formula & symmetry & method & result \\
\hline
Ca$_4$Rh$_7$Bi$_6$ & Im$\bar{3}$m, #229 & r²SCAN & surface energy of the most stable facet and termination 0.59 J m⁻² \\
Ti$_2$MoIn & P4/mmm, #123 & r²SCAN & surface energy of the most stable facet and termination 1.20 J m⁻²; electron work function for the energetically most favorable surface orientation and termination 3.95 eV \\